RbPaS3 (Pm-3m), Ni on Pa's site, in the growth that favours it most
functional: r2SCAN+rVV10 with HSE06 band edges
defect formation energy at the valence band maximum (q = +1): 3.18 eV
defect formation energy at the valence band maximum (q = 0): 3.14 eV
defect formation energy at the valence band maximum (q = -2): 4.50 eV
defect formation energy at the valence band maximum (q = -3): 4.67 eV

Al2MnSSe3 (P1), (001) slab, terminated by a half-occupied layer of Al over 2 Se and, on the other side, terminated by a half-occupied layer of Al over SeS
functional: DFT-r2SCAN
surface energy averaged over both terminations: 0.77 J m-2
energy of occupied surface states above the valence band maximum: 1.63 eV
E_CBM − E_SS (lowest unoccupied surface state): 0.25 eV
mean surface stress (f_xx + f_yy)/2 (tension positive): -0.2 N/m

Bi4Nb2O11 (P-1), (001) surface, ending in half a plane of O over O, from the bulk band edges
functional: DFT-HSE06
electron affinity χ: 3.74 eV

Cl4LiPd (P-1)
functional: r2SCAN+rVV10
E_exfol: 14.0 meV/Å^2
energy per atom required to isolate a layer from the bulk: 52 meV/atom
ionisation energy of the monolayer: 7.28 eV
E_vac − E_CBM (monolayer): 6.38 eV

I3Sc (R-3), hafnium incorporated on the scandium sublattice, defect formation energy minimized over growth conditions
functional: r2SCAN+rVV10 with HSE06 band edges
remark: further charges may be stable
E_form (E_F at midgap): -0.30 eV

Sr4Mn3Ge3O15 (P63/m)
functional: DFT-r2SCAN
magnetic moment at the Mn site: 3.08 Bohr magnetons

HfO4Zr (P2_1), yttrium incorporated on the zirconium sublattice
functional: DFT-HSE06
(+1/−1) transition level above the valence band: 0.78 eV
(+1/−1) transition level below the conduction band: 4.96 eV

BaMnO6SrW (F-43m), (110) slab, terminated by 2 O over BaSrMnWO2
functional: r2SCAN+U
Mn magnetic moment (topmost sites, within atomic spheres): 3.94 Bohr magnetons

InMg2Zn (P4/mmm), (001) slab, terminated by Mg over Zn
functional: DFT-r2SCAN
vacuum work function: 3.41 eV

4H-CSi, interstitial lanthanum (La_{i}) diffusion, q=+3
functional: CCSD(T) embedded in RPA+
remark: this method missed its lab check
E_m in the (0 0 1) plane: 2.52 eV

As4Be2SiSn (I-4), phosphorus incorporated on the silicon sublattice, defect formation energy minimized over growth conditions
functional: r2SCAN with HSE06 band edges
remark: further charges may be stable
defect formation energy at the valence band maximum (q = +1): 0.46 eV
defect formation energy at the valence band maximum (q = 0): 1.42 eV

Ge6HfMn6 (P6/mmm), single gallium impurity atom
functional: DFT-r2SCAN
remark: it replaces Ge; with a chemical potential of 0.0 eV for the replaced atom
solution enthalpy referenced to the pure solute element: -0.15 eV